- R3m InGaZnO4 with 11.1% of the Ga atoms replaced by Ti (1.4×10²¹ cm⁻³), crystal with Ga and Zn in separate layers, periodic array of neutral dopants, at the undoped r2SCAN lattice, no spin-orbit coupling: TASK on r2SCAN geometries (remark: the same calculation in HSE06 missed its lab check; dopant states pin the Fermi level, so the carrier count is an estimate) calculated energy gap change due to doping, between the band edges of host character 0.117 eV
- β-Si3N4(0001) with 6.0 × 10¹⁴ OH/cm² and 6.0 × 10¹⁴ NH/cm², etch step (*N)2(*NH)SiF + HF(g) → (*N)2SiF2···*NH2 (HF adding across the Si-N back bond (to *NH)), 1.50 nm² cell: RPBE//r2SCAN+rVV10 (remark: not checked against measurements; the surface is metastable, as it has a lower form) adsorption energy E_ads before reaction (negative = exothermic) -0.08 eV, energy of reaction (infinitely separated reactants to product) 0.89 eV
- P42/nmc Hf0.5Zr0.5O2 containing 3.12 cation% Si and non-compensating O vacancies on 3.12% of the O sublattice, stress-free, one quasi-random Zr16Hf15SiO62 cell: r2SCAN+rVV10 average effective coordination number of O 3.2, mean bond length around O 2.111 Å
- Ti(CH3)2Cl2 on the γ-TiAl(110) surface terminated by Al: RPBE//rev-vdW-DF2 (remark: the same calculation in rev-vdW-DF2 missed its lab check) energy of formation from Ti(s), CH4(g), HCl(g) and H2(g) -1.91 eV
- perovskite-type BaTiO3, (110) film at 0% biaxial strain, space group R3m, pseudocubic axes a ≤ b: DFT (LDA) (remark: not checked against measurements) mean polar off-centring of titanium along the a axis 0.077 Å, mean polar off-centring of titanium along the b axis 0.077 Å, polar displacement parallel to c averaged over titanium sites 0.077 Å
- zincblende Si0.5Ge0.5, copper substitutional on silicon, an ordered alloy, charge -2, spin 1/2, about Cs symmetry, nucleus: Ge with 4 Si at 2.40 to 2.41 Å, 3.99 Å from the atom with the most spin, mean of 2 alike: DFT-HSE06 (remark: the isotropic part lacks core polarization) ⁷³Ge Fermi contact hyperfine interaction -8.81 MHz, ⁷³Ge axial hyperfine parameter b (defined by A∥ = a + 2b) -1.62 MHz
- elementary step MoO2Br2* + * → MoO2Br* + Br* on Mo3Si(110) with Si termination: rev-vdW-DF2 (remark: this method missed its lab check; it probably has a faster way to split) ETS − EIS, with the adsorbed reactant as initial state 0.50 eV, TS energy vs. gas-phase reactant -2.88 eV
- substitutional I at the Al site 4.9 Å below the Al/Sc-terminated Al3Sc(111) surface: rev-vdW-DF2 signed vertical distance of I above the clean slab's top atoms -4.83 Å, off-site relaxation distance of iodine 0.10 Å, shortest I–Sc distance 2.87 Å, shortest I–Al distance 3.05 Å, Bader net atomic charge Q(I) -1.01 e, maximum displacement of the host atoms 0.31 Å